Relaxed structures from a DFT study of these cases:
- bulk polar (Pca21) Hf0.5Zr0.5O2; ordered alloy, stress-free
- bulk fcc Pd; stress-free
- a shorted capacitor of polar (Pca21) Hf0.5Zr0.5O2 (001) between Pd(110) electrodes; 8 cation planes thick, ordered alloy, fcc Pd strained to fit the film, abrupt single-domain model

They can include metastable forms, forms that only their symmetry keeps from distorting, and reference structures, such as a clean host or a free molecule. Many lattices were held, and may come from another functional. Learned potentials proposed many of the starting structures, and made any amorphous part.

A periodic stack of film and electrode (24 Hf, 96 O, 56 Pd and 24 Zr atoms), relaxed in r2SCAN+rVV10 with its third lattice vector free:
200
Lattice="5.2453 0 0 0.0046 15.1053 0 -1.7153 -3.8159 31.6056" pbc="T T T"
Zr 2.459 2.798 0.006
Zr 2.475 7.903 0.007
Hf 5.092 15.042 0.047
Hf 5.095 9.999 0.08
Zr 2.461 12.911 0.088
O 3.344 6.075 0.553
O 0.704 6.751 0.582
O 3.329 11.099 0.639
O 3.342 1.053 0.657
O 0.71 1.73 0.65
O 0.689 11.789 0.687
O 4.025 3.704 1.237
O 1.364 4.131 1.24
O 4.008 8.721 1.323
O 1.367 9.132 1.325
O 4.015 13.79 1.35
O 1.362 14.205 1.343
Hf 0.18 2.729 2.512
Zr 2.805 5.121 2.49
Hf 0.19 7.754 2.539
Zr 2.812 0.086 2.575
Zr 2.808 10.155 2.554
Hf 0.186 12.796 2.563
O 4.583 1.043 3.236
O 1.942 1.801 3.186
O 4.578 6.054 3.181
O 1.958 6.82 3.167
O 4.584 11.092 3.229
O 1.96 11.867 3.206
O 3.871 3.716 3.757
O 1.232 4.128 3.763
O 3.89 8.738 3.803
O 1.24 9.151 3.806
O 3.891 13.783 3.828
O 1.246 14.196 3.826
Hf -0.157 5.068 5.045
Hf -0.155 0.037 5.089
Zr 2.468 2.753 5.061
Zr 2.47 7.782 5.078
Hf -0.153 10.1 5.08
Zr 2.471 12.819 5.1
O 3.313 1.012 5.716
O 0.696 1.761 5.742
O 3.319 6.038 5.692
O 0.685 6.793 5.715
O 3.318 11.072 5.715
O 0.688 11.83 5.745
O 4.036 3.703 6.307
O 1.388 4.124 6.307
O 4.031 8.734 6.33
O 1.389 9.152 6.329
O 4.034 13.778 6.35
O 1.389 14.192 6.346
Zr 2.806 0.059 7.614
Hf 0.186 2.754 7.585
Zr 2.809 5.095 7.588
Hf 0.188 7.785 7.593
Zr 2.809 10.127 7.608
Hf 0.191 12.821 7.609
O 1.954 1.793 8.243
O 4.592 6.06 8.242
O 1.968 6.832 8.213
O 1.968 11.87 8.237
O 4.586 1.038 8.268
O 4.594 11.097 8.253
O 3.888 3.71 8.841
O 1.243 4.129 8.844
O 3.894 8.742 8.849
O 1.245 -0.903 8.868
O 1.247 9.164 8.851
O 3.892 13.783 8.872
Hf -0.159 0.04 10.127
Zr 2.471 2.748 10.121
Hf -0.158 5.081 10.109
Zr 2.47 7.784 10.125
Hf -0.153 10.117 10.118
Zr 2.466 12.813 10.143
O 3.301 6.022 10.721
O 0.669 6.823 10.729
O 3.301 11.059 10.72
O 3.313 1.005 10.765
O 0.684 1.769 10.782
O 0.668 11.864 10.755
O 4.029 -1.33 11.407
O 1.373 -0.894 11.397
O 4.028 3.7 11.376
O 1.387 4.128 11.378
O 4.023 8.739 11.372
O 1.382 9.175 11.374
Hf 0.19 2.743 12.623
Zr 2.82 5.107 12.639
Hf 0.191 7.788 12.611
Zr 2.818 10.155 12.643
Zr 2.815 0.047 12.651
Hf 0.208 12.816 12.656
O 2.015 6.899 13.145
O 1.98 1.807 13.25
O -0.595 6 13.192
O -0.598 11.045 13.186
O 2.037 11.959 13.153
O -0.645 1.008 13.301
O 3.908 3.672 13.909
O 1.258 4.124 13.913
O 3.93 8.724 13.893
O 1.254 9.193 13.901
O 3.91 -1.343 13.952
O 1.28 -0.869 13.951
Zr 2.457 2.712 15.141
Hf -0.181 5.035 15.122
Zr 2.445 7.827 15.088
Hf -0.194 10.13 15.149
Hf -0.187 0.012 15.171
Zr 2.457 12.823 15.167
O 3.152 10.938 15.445
O 0.557 12.012 15.448
O 3.209 5.947 15.464
O 0.619 6.859 15.534
O 0.61 1.802 15.695
O 3.248 0.933 15.754
O 3.945 8.649 16.415
O 1.324 9.209 16.431
O 3.95 -1.349 16.54
O 3.93 3.637 16.462
O 1.322 4.115 16.459
O 1.283 -0.832 16.553
Zr 2.779 5.267 17.423
Hf 0.193 7.66 17.447
O -0.492 10.796 17.504
Hf 0.191 12.649 17.452
Hf 0.163 2.645 17.557
Zr 2.856 10.165 17.552
Zr 2.811 0.084 17.731
O -0.5 5.8 17.726
O 2.13 12.034 17.681
O 2.131 7.135 17.795
O 1.976 1.866 18.046
O -0.648 0.915 18.167
Pd -0.605 4.481 19.494
Pd 2.033 8.529 19.539
Pd 2.055 -2.114 19.622
Pd 1.981 4.471 19.709
Pd -0.611 8.648 19.728
Pd -0.6 -2.249 19.918
Pd -0.659 1.834 20.224
Pd 1.968 1.824 20.195
Pd 0.675 6.504 20.897
Pd 3.317 6.502 20.913
Pd 0.722 10.659 20.906
Pd 3.321 10.667 20.883
Pd 0.691 -0.356 21.296
Pd 3.313 -0.347 21.3
Pd 0.647 3.717 21.87
Pd 3.311 3.729 21.851
Pd 2.003 8.524 22.262
Pd 2.006 -2.503 22.415
Pd -0.62 8.441 22.385
Pd -0.617 -2.522 22.568
Pd -0.633 1.543 22.939
Pd 1.988 1.531 22.869
Pd -0.641 5.702 23.241
Pd 1.98 5.72 23.199
Pd 0.699 10.432 23.692
Pd 3.319 10.44 23.687
Pd 0.699 -0.574 24.076
Pd 3.314 -0.574 24.064
Pd 0.713 3.494 24.506
Pd 3.33 3.498 24.494
Pd 0.683 7.684 24.63
Pd 3.297 7.691 24.623
Pd -0.6 -2.779 25.236
Pd 2.019 -2.763 25.193
Pd -0.587 1.361 25.711
Pd 2.037 1.369 25.693
Pd -0.591 5.483 25.922
Pd 2.035 5.489 25.907
Pd -0.626 9.673 26.034
Pd 1.994 9.685 26.022
Pd 3.349 -0.821 26.739
Pd 0.732 -0.824 26.754
Pd 0.734 3.289 27.237
Pd 3.356 3.292 27.229
Pd 0.744 7.499 27.323
Pd 3.366 7.505 27.323
Pd 0.722 11.666 27.585
Pd 3.343 11.657 27.567
Pd -0.582 1.146 28.411
Pd 2.03 1.15 28.416
Pd -0.552 5.366 28.467
Pd 2.071 5.363 28.472
Pd -0.558 9.497 28.644
Pd 2.072 9.494 28.605
Pd 2.077 -1.655 29.104
Pd -0.573 -1.645 29.088
O -0.615 0.125 30.298
O 2.015 0.101 30.296
O 2.127 5.025 30.449
O -0.5 5.339 30.464
O 2.1 10.035 30.508
O -0.535 10.246 30.488
Hf 3.37 1.168 31.585

A periodic stack of film and electrode (24 Hf, 96 O, 56 Pd and 24 Zr atoms), relaxed in r2SCAN+rVV10 with its third lattice vector free:
200
Lattice="5.2453 0 0 0.0046 15.1053 0 -1.9324 -3.8897 31.693" pbc="T T T"
Zr 2.437 2.791 0.003
Hf 5.071 15.034 0.014
Hf 5.071 9.983 0.063
Zr 2.442 12.906 0.055
O 3.319 6.068 0.575
O 0.679 6.736 0.604
O 3.309 11.095 0.643
O 3.322 1.043 0.669
O 0.691 1.708 0.68
O 0.67 11.77 0.686
O 4.004 3.695 1.252
O 1.341 4.116 1.257
O 3.986 8.713 1.316
O 1.348 9.116 1.316
O 3.998 13.785 1.329
O 1.344 14.187 1.324
Zr 2.783 0.078 2.546
Hf 0.155 2.712 2.51
Zr 2.779 5.113 2.482
Hf 0.163 7.735 2.519
Zr 2.78 10.148 2.531
Hf 0.158 12.782 2.534
O 1.907 1.775 3.214
O 4.544 6.054 3.207
O 1.922 6.796 3.188
O 4.548 11.093 3.237
O 1.922 11.845 3.215
O 4.542 1.046 3.259
O 3.835 3.713 3.768
O 1.197 4.108 3.777
O 3.85 8.735 3.795
O 1.202 9.131 3.796
O 3.85 13.78 3.811
O 1.205 14.177 3.812
Hf -0.188 5.056 5.044
Hf -0.184 0.027 5.071
Zr 2.44 2.744 5.056
Zr 2.442 7.767 5.061
Hf -0.183 10.087 5.06
Zr 2.442 12.807 5.075
O 3.294 1.016 5.744
O 3.295 6.034 5.721
O 0.662 6.768 5.737
O 3.294 11.07 5.727
O 0.678 1.732 5.779
O 0.665 11.805 5.756
O 4.012 3.695 6.319
O 1.364 4.103 6.326
O 4.008 8.726 6.324
O 1.365 9.13 6.32
O 4.01 13.773 6.336
O 1.367 14.171 6.334
Zr 2.767 0.057 7.594
Hf 0.157 2.744 7.59
Zr 2.782 5.082 7.591
Hf 0.156 7.763 7.579
Zr 2.775 10.11 7.586
Hf 0.154 12.803 7.583
O 1.929 6.807 8.235
O 1.924 11.842 8.249
O 4.541 1.042 8.295
O 1.904 1.761 8.305
O 4.557 6.051 8.27
O 4.549 11.097 8.268
O 3.85 8.732 8.843
O 1.205 9.143 8.839
O 1.198 -0.927 8.853
O 3.847 3.697 8.859
O 1.205 4.109 8.875
O 3.844 13.784 8.857
Hf -0.184 0.039 10.1
Zr 2.428 2.754 10.148
Hf -0.197 5.07 10.125
Zr 2.433 7.76 10.115
Hf -0.189 10.095 10.097
Zr 2.435 12.794 10.107
O 3.266 6.009 10.746
O 0.635 6.807 10.744
O 3.277 11.062 10.738
O 3.305 1.019 10.807
O 0.641 11.833 10.77
O 0.662 1.728 10.867
O 4.012 -1.318 11.389
O 1.356 -0.927 11.378
O 3.996 3.688 11.397
O 1.349 4.118 11.43
O 3.998 8.728 11.366
O 1.349 9.16 11.359
Zr 2.762 0.049 12.609
Hf 0.169 7.771 12.615
Zr 2.781 10.117 12.615
Hf 0.162 12.785 12.616
Hf 0.153 2.76 12.667
Zr 2.802 5.128 12.674
O 1.997 6.917 13.135
O -0.607 5.996 13.205
O -0.662 11.049 13.216
O 1.97 11.903 13.201
O 1.933 1.787 13.295
O -0.78 1.086 13.497
O 3.833 -1.324 13.919
O 1.21 -0.898 13.924
O 3.902 3.698 13.917
O 3.882 8.713 13.889
O 1.242 9.19 13.897
O 1.234 4.121 13.993
Zr 2.433 2.79 15.137
Zr 2.418 7.803 15.133
Hf -0.221 10.067 15.11
Zr 2.389 12.776 15.148
Hf -0.217 -0.049 15.162
Hf -0.238 5.117 15.2
O 3.082 5.891 15.4
O 0.547 6.959 15.479
O 0.516 11.919 15.55
O 3.18 10.967 15.572
O 0.842 1.633 15.698
O 3.878 -1.375 16.439
O 3.875 3.689 16.414
O 3.924 8.711 16.437
O 1.255 -0.886 16.504
O 3.733 1.173 16.488
O 1.249 3.984 16.544
O 1.254 9.245 16.463
Hf -0.026 2.465 17.431
Zr 2.75 5.194 17.509
O -0.538 5.823 17.499
Hf 0.148 7.685 17.492
Hf 0.102 12.647 17.511
Zr 2.748 10.244 17.57
O 2.114 7.099 17.687
Zr 2.69 -0.096 17.806
O 2.046 12.105 17.781
O -0.605 10.844 17.926
O 1.538 1.457 18.225
Pd 2.927 8.206 19.288
Pd -0.739 -0.981 19.509
Pd -0.777 4.221 19.47
Pd 1.814 4.206 19.658
Pd 1.903 -2.013 19.819
Pd 0.387 8.788 19.83
Pd -0.943 1.666 20.107
Pd -0.508 11.547 20.187
Pd 1.678 1.633 20.331
O 3.787 9.452 20.627
Pd 0.47 6.254 20.813
Pd 2.065 10.568 20.939
Pd 3.109 6.146 20.966
Pd 3.088 -0.356 21.629
Pd 0.486 -0.374 21.668
Pd 0.438 3.622 21.922
Pd 3.108 3.572 21.909
Pd -0.916 8.233 22.305
Pd 1.719 8.207 22.279
Pd -0.848 -2.607 22.549
Pd 1.773 -2.538 22.628
Pd -0.834 1.517 23.117
Pd 1.784 1.534 23.11
Pd -0.864 5.614 23.315
Pd 1.746 5.609 23.283
Pd 0.467 10.298 23.594
Pd 3.089 10.287 23.655
Pd 0.485 -0.627 24.29
Pd 3.106 -0.638 24.255
Pd 0.487 3.452 24.626
Pd 3.107 3.454 24.615
Pd 0.397 7.649 24.633
Pd 3.019 7.62 24.67
Pd -0.797 -2.886 25.237
Pd 1.82 -2.892 25.266
Pd -0.808 1.324 25.876
Pd 1.816 1.324 25.874
Pd -0.813 5.449 25.991
Pd 1.81 5.449 25.988
Pd -0.868 9.626 26.052
Pd 1.75 9.62 26.052
Pd 0.519 -0.91 26.893
Pd 3.139 -0.911 26.865
Pd 0.517 7.464 27.346
Pd 0.508 3.251 27.376
Pd 3.13 3.25 27.365
Pd 3.138 7.463 27.376
Pd 0.499 11.602 27.643
Pd 3.124 11.595 27.631
Pd -0.809 1.063 28.524
Pd 1.804 1.076 28.545
Pd -0.787 5.348 28.538
Pd 1.836 5.35 28.554
Pd 1.84 9.447 28.646
Pd -0.785 9.44 28.683
Pd 1.865 -1.76 29.222
Pd -0.788 -1.743 29.202
O -0.848 0.038 30.415
O 1.782 0.013 30.411
O 1.875 4.957 30.531
O -0.75 5.236 30.543
O 1.862 9.948 30.572
O -0.778 10.151 30.556
Hf 3.131 1.077 31.676
Zr 0.52 4.006 31.68
